Computed values

r²SCAN run on S in bcc Mo at the Σ = 3 symmetric tilt boundary, GB plane (112), rotation axis [1-10], substituting for Mo 1.4 Å from the boundary plane, one solute atom per 0.73 nm² (remark: this method missed its lab check) finished: E_seg vs. substitutional solute in bulk Mo (E_seg < 0: segregation favored) = -0.66 eV